Simulation summary

compound	symmetry	case	theory	remark	ω_max(Γ) [cm-1]
HfTi3Si2C6	P3m1	+1.5% biaxial strain in the (0001) plane, other dimensions held	DFT (PBEsol)	without LO-TO splitting	771
In4Ag2Sc	#123	-	DFT (PBEsol)	without LO-TO splitting	213
Zn3Cd2Te5	#119	shear strain of +2.4% between the [100] and [001] directions	MACE-MPA-0 (machine-learned potential)	without LO-TO splitting	178
Zn2HgCdMg2Te6	#3	biaxially strained by -1.2% in the (001) plane	hybrid DFT (HSE06)	without LO-TO splitting	272
ZrSi2	Cmcm	at 3 GPa	DFT (r2SCAN)	without LO-TO splitting	465
AlCuBr4	#82	-	PET-MAD-S 1.6 (machine-learned potential)	without LO-TO splitting	381
ZrPtCuAl	F-43m	-	DFT (PBEsol)	without LO-TO splitting	252
K2Rb2OBr2	#139	-	DFT (PBEsol)	without LO-TO splitting	261
InCu2Mg3	#123	-	DFT (r2SCAN)	doubtful: the k-mesh, or the interpolation on it, may be too coarse; without LO-TO splitting	262
τ-AlMn	-	uniaxially strained by +1% along [100], zero transverse strain	BEEF-vdW	without LO-TO splitting	324
GaNi2Y2	#71	biaxially strained by -0.75% in the (001) plane	DFT (PBEsol)	without LO-TO splitting	227
chalcopyrite SnCdAs2	-	-	DFT (r2SCAN)	without LO-TO splitting	226
BiZnHf	#139	at the lattice parameters of TiZnBi	hybrid DFT (HSE06)	without LO-TO splitting	203
hcp Fe	-	biaxially strained by -0.75% in the (11-20) plane	EAM (force field)	without LO-TO splitting	253
Pd3Cu	P63/mmc	-	SOGGA	without LO-TO splitting	253
Al2BaO4	#40	under biaxial strain of +2% in the (001) plane, other dimensions fixed	DFT (PBEsol)	without LO-TO splitting	888
WVCN	#156	-	DFT (PBEsol)	without LO-TO splitting	731
Bi2CaO6	#162	biaxially strained by +1% in the (0001) plane	DFT (r2SCAN)	without LO-TO splitting	572
CaRh2TlPb	I4mm	at 5 GPa	hybrid DFT (HSE06)	without LO-TO splitting	217
GaBiSeO6	#149	at the lattice parameters of BiGaTeO6	DFT (PBEsol)	without LO-TO splitting	626
alpha-Ti	-	biaxially strained by +1.2% in the (10-10) plane	AM05	without LO-TO splitting	177
Hg4Se3S	#38	external pressure of 4 GPa	DFT (r2SCAN)	without LO-TO splitting	281
TaZrC	#160	-	DFT (r2SCAN)	without LO-TO splitting	629
HgSn3Pb2Se6	#8	at the lattice parameters of Pb2Sn3HgS6	DFT (r2SCAN)	without LO-TO splitting	187
HfSr2Se4	#139	-	MACE-MPA-0 (machine-learned potential)	without LO-TO splitting	234
CaF2-type FeSi2	-	biaxially strained by +2.4% in the (001) plane	DFT (r2SCAN)	without LO-TO splitting	336
SnBr2	#12	-0.75% strain applied along the [100] axis	r2SCAN+rVV10	without LO-TO splitting	166
rhombohedral NiMnLa2O6	-	-	PET-OMat-S (machine-learned potential)	without LO-TO splitting	620
LiH4WNS4	I-4	-	HSE06+D3(BJ)	without LO-TO splitting	3415
PtZnAs	#216	at the lattice parameters of MgPtAs	DFT (r2SCAN)	without LO-TO splitting	137
Ti5TaC3	#157	-	DFT (r2SCAN)	without LO-TO splitting	667
Pb2SnSTe2	P3m1	-	PET-OMat-S (machine-learned potential)	without LO-TO splitting	168